Computed values

Sc2CoIn (P4/mmm, no. 123) ((100) plane strained biaxially by -1.5%, remaining dimensions unchanged) was studied in r2SCAN, where its density of states within about 0.2 eV of the Fermi level equals 0.415 states/eV per atom, its mean Fermi velocity equals 4.768 10⁵ m/s, its spin polarisation near the Fermi level equals -0.53 %, its largest spin moment on one atom equals 1.517 μB, its energy relative to the unstrained cell equals 5.602 meV/atom and its mean in-plane stress, positive in tension equals -3.304 GPa.
Within PET-OMat-S (machine-learned potential), ZrIn2Al (I4/mmm, no. 139) is found to have a volume of 21.0 Å³ per atom.
Within PBEsol, TeSe2 (P4_12_12, no. 92) (remark: doubtful) is found to have a static permittivity of 60.9.
Cd3ZnS3Se (R3m, no. 160) was studied in DD-RSH-CAM, where its computed smallest direct gap equals 2.619 eV.
Pt3In2Cu (P-3m1, no. 164) (in the Pt3Ag2Cu lattice) was studied in PBEsol, where its resistivity times mean free path, ρλ (along c) equals 8.773 10⁻¹⁶ Ω m².
Within SevenNet-l3i5+D3(BJ) (machine-learned potential), MgAg2SnSe4 (I-42m, no. 121) ((100) plane strained biaxially by +1%, remaining dimensions unchanged) is found to have a lowest optical phonon at the zone centre (negative if imaginary) of 29.57 cm⁻¹.
Within PBEsol, Al4NP3 (Amm2) (remark: without LO-TO splitting) is found to have a top optical phonon of 559 cm⁻¹.
CsNaIn2Si2 (P4mm) was studied in PBEsol, where its elastic constant C33 equals 19.87 GPa, its elastic constant C44 equals 5.16 GPa, its Poisson's ratio (Hill average) equals 0.313, its longitudinal speed of sound in a polycrystal equals 2.795 km/s, its transverse speed of sound in a polycrystal equals 1.459 km/s and its elastic Debye temperature equals 157.1 K.